formula; symmetry; system; theory; on-site force constant of Hf (softest direction) [eV/Å²]; on-site force constant of Hf (intermediate direction) [eV/Å²]; on-site force constant of Hf (stiffest direction) [eV/Å²]
α-Al2O3; R-3c; Hf(Al), q = -1; GGA-PBEsol; 26.8; 33.8; 33.8